Computed values

| Formula | Space group | System | Theory | Remark | Result |
|---|---|---|---|---|---|
| AgCuAu2Sn2 | C2/m | - | OFR2 | - | average DOS within approximately ±0.4 eV of the Fermi level 0.314 states/eV per atom |
| YBiO4 | I4_1/amd | - | r²SCAN | - | cell volume per atom 15.6 Å3/atom |
| Zr4AuGaN2 | P-6m2 | - | SG4 | - | average DOS within approximately ±0.4 eV of the Fermi level 0.490 states/eV per atom |
| Si5C | P-3m1 | neutral V(Si) (site 2 of 5), 36-atom simulation cell, Si-rich chemical potentials | LDA | doubtful: it includes the strain energy of another functional's geometry | formation energy E_f 2.08 eV |
| CrPt2Ni | P4/mmm | - | r²SCAN | - | cell parameter a 3.849 Å; c-axis length 3.689 Å |
| tungsten ditelluride | P-6m2 | free-standing 2D crystal, number of layers: 3 | r2SCAN+rVV10 | - | cleavage energy E_cl 0.35 J/m2 |
| TaPt2S3Se3 | Cm | sheet, 2 layers | HSE06+D3(BJ) | - | average DOS within approximately ±0.2 eV of the Fermi level 0.324 states/eV per atom |
| Pb2TeO5 | C2/m | - | MACE-MPA-0 (machine-learned potential) | - | maximum zone-centre phonon frequency ω_max of the modelled cell 734.8 1/cm |
| TaWMo3 | I4mm | - | GGA-PBEsol | - | average DOS within approximately ±0.4 eV of the Fermi level 0.438 states/eV per atom; VRH shear modulus G 130.6 GPa; E_Hill 338.4 GPa; second-order elastic constant C11 495.6 GPa; second-order elastic constant C12 169.2 GPa; second-order elastic constant C13 167.2 GPa |
| Pt4Si | P4/nmm | neutral H(i), 40-atom simulation cell | GGA-PBEsol | - | average DOS within approximately ±0.4 eV of the Fermi level 0.605 states/eV per atom |
| GaAl4AsSb4(100) | Imm2 | film thickness 4.3 Å | HSE | - | theoretical energy band gap 2.09 eV |
| gamma-Nb4N3 | I4/mmm | Mg(Nb) (4-fold site), on 1 of 20 sublattice sites | r²SCAN | - | substitutional energy 1.04 eV |